First-principles data

Fe4TiHf3 (P4/mmm) / r2SCAN with spin–orbit coupling / magnetocrystalline anisotropy energy per unit volume: 0.94 MJ/m³ / magnetocrystalline anisotropy (MCA): 0.35 meV per magnetic atom
NbPtMgO6 (P42nm) / DFT-HSE06 / calculated band gap E_g: 0.2 eV
Sc3YO6 (P21/m), point defect Cl(O), lattice site 2e (0.12, 0.25, 0.96), growth environment where the defect forms most readily / r2SCAN with HSE06 band edges (remark: further charges may be stable) / midgap formation energy: 0.42 eV
PdRuHf2Sb2 (I-42d) / DFT-r2SCAN / effective mass of the hole polaron: 0.58 mₑ